Ti2VS4Se2 in P3m1 (-1% biaxial strain in the (0001) plane) was studied in LDA, where its density of states within about 0.2 eV of the Fermi energy equals 0.481 states/eV per atom, its spin polarisation in the vicinity of the Fermi level equals 2.09 % and its highest spin magnetic moment among all atomic sites equals 0.426 μ_B.

Within LDA (VWN), a 2D sheet of GST124 is found to have a calculated band gap of 0.72 eV.

Within r2SCAN, the silver copper chloride AgCuCl2 in P3m1 is found to have a ΔHf of -0.56 eV/atom.

As measured, Nb2O5 (α) has an electron mass of 4 m_e (oxygen-deficient, n-type, Seebeck effect). niobium pentoxide in Pbam was studied in LDA, where its average electron effective mass equals 0.98 mₑ.

Within rigid-ion Morse (force field), magnesium aluminate spinel in Fd-3m is found to have a structural energy difference relative to the R3m form of -19.25 meV per atom.

Within PBEsol, Zn3MnSeTe3 in Amm2 (at 4 GPa) is found to have a lattice parameter a of 4.180 Å, a lattice parameter b of 8.221 Å, a lattice constant c of 11.75 Å, a ρ_calc of 5.863 g/cm^3 and an average nearest-neighbor distance of 2.490 Å.

Within WC, a 2D sheet of WSSe (uniaxial strain εxx = +1%, x ∥ shortest lattice vector) is found to have a calculated minimum direct band gap of 1.603 eV.

HfTi3Si4 in Pmn21 (Pmn21 order with 20% unlike pairs) was studied in r2SCAN, where its density of states within about 0.4 eV of the Fermi energy equals 0.347 states/eV per atom and its total energy with respect to the P21/m configuration with 30% unlike-atom pairs equals -6.381 meV per atom.

Within PBE, BeCo in Pm-3m is found to have a density of states within about 0.2 eV of the Fermi energy of 0.951 states/eV per atom, an average Fermi velocity of 3.487 10⁵ m/s, a spin polarisation in the vicinity of the Fermi level of -51.13 %, a highest spin magnetic moment among all atomic sites of 0.357 μ_B, a ħω_p (directional average) of 6.990 eV and a (ρλ)_avg over directions of 4.818 10⁻¹⁶ Ω m².

When ZrO2 (phase not stated) is measured, the formation enthalpy is -258.2 kcal/mol (298 K). Within PBEsol, ZrO2 in P42/nmc is found to have a ΔHf of -3.53 eV/atom.

intermetallic PtCu6 in R-3m (at 5 GPa) was studied in WC, where its density of states within about 0.2 eV of the Fermi energy equals 0.326 states/eV per atom.

Within PBEsol+D3(BJ), In3GaSe4 in P3m1 (remark: doubtful: the gap is so narrow that the bands may be inverted) is found to have a reciprocal of the direction-averaged inverse hole effective mass of 0.090 mₑ.

the gallium aluminum phosphide Ga3AlP4 in Amm2 was studied in PBE0@PBE, where its calculated minimum direct band gap equals 3.048 eV.

intermetallic Mn6FePd in Pm-3 was studied in r2SCAN (remark: not the ground state; doubtful: the average over energy may be far from the value at the Fermi level itself, and can even change the other way), where its density of states within about 0.2 eV of the Fermi energy equals 0.909 states/eV per atom.

Within HSE06, the strontium ruthenium tin oxide Sr2RuSnO6 in P4/mcc is found to have a highest spin magnetic moment among all atomic sites of 1.498 μ_B.

Within PBE, ScPb2TaO6 in Amm2 is found to have a calculated minimum direct band gap of 2.809 eV.

Fe3PtPdNi in Amm2 (+0.8% uniaxial strain along [100]) was studied in PBE, where its atomic volume equals 13.2 A^3/atom.

Within revTPSS, the indium aluminum oxide In3AlO6 in R3 (+1.5% biaxial strain parallel to (11-20), zero out-of-plane strain) is found to have a calculated band gap of 1.62 eV.

Hg2SSe in Amm2 was studied in rVV10, where its ΔHf equals 0.04 eV/atom.

Within MEAM (force field), intermetallic PdNi in R-3m (-1% (0001) biaxial strain) is found to have an atomic volume of 13.0 A^3/atom.

Experimentally, SiO2 (amorphous) has an electron mass of 0.5 m_e (film, tunnelling effective mass, thermally grown thin oxide, Fowler-Nordheim tunnelling). Within PBE, silica in I4/mmm is found to have an average electron effective mass of 0.60 mₑ.

SnSi4C3Ge2 in P3m1 was studied in rev-vdW-DF2, where its lattice parameter a equals 3.138 Å, its lattice constant c equals 17.50 Å, its ρ_calc equals 4.588 g/cm^3 and its average nearest-neighbor distance equals 2.101 Å.

the strontium cobalt iridium oxide SrCo3Ir4O12 in Im-3 was studied in PBE+U, where its lattice parameter a equals 7.605 Å.

MgPbSeTe in R3m was studied in rVV10, where its atomic volume equals 33.5 A^3/atom.

Within GW (G₀W₀@PBE), Al2PAs in R3m (+4.5% biaxial strain parallel to (0001), zero out-of-plane strain) is found to have a calculated band gap of 2.05 eV.

In the lab, Ni (Fm-3m) shows a saturation moment per atom of 0.6 μB (bulk value). nickel in Fm-3m was studied in r2SCAN, where its magnetic moment per atom equals 0.70 Bohr magnetons per atom.

RuCoNiSi6 in P3m1 was studied in PET-OMat-S (machine-learned potential), where its elastic tensor component C44 equals 47.77 GPa.

Pt3PdSi4 in Pm was studied in PBEsol, where its lattice parameter a equals 5.576 Å, its lattice parameter b equals 3.567 Å, its lattice constant c equals 5.958 Å, its ρ_calc equals 11.27 g/cm^3, its average nearest-neighbor distance equals 2.424 Å and its conventional unit-cell parameter β equals 90.09 °.

intermetallic Fe4CoPdNi2 in Amm2 (+3% (001) biaxial strain) was studied in EAM (force field), where its elastic strain energy equals 11.98 meV per atom and its mean biaxial stress (tension positive) equals 5.087 GPa.

Within PBEsol, hafnium germanate in P4/mmm is found to have a ΔHf of -2.28 eV/atom.

Within r2SCAN, HfGe2SiO8 in Cmm2 is found to have a calculated minimum direct band gap of 3.108 eV.

Within LAK, hexagonal-diamond germanium is found to have a wavenumber of the lowest-lying optical phonon at the Brillouin zone centre (negative if imaginary) of 64.49 cm^-1.